First-principles data

When trigonal MgZn2S3 (No. 164) is calculated with PBEsol, the bulk modulus is 92 GPa.

We ran PET-OMAD-S (machine-learned potential) on rhombohedral BaNiBr6 (No. 166) and found that its bulk modulus is 26 GPa.

When SrLiTeF (P4/nmm) is calculated with PET-MAD-S 1.6+D3(BJ) (machine-learned potential), the bulk modulus is 45 GPa.

We ran SevenNet-l3i5 (machine-learned potential) on Zn2Al2N2SO (Pm) (on the lattice of Zn2Ga2N2SO) and found that its bulk modulus is 81 GPa.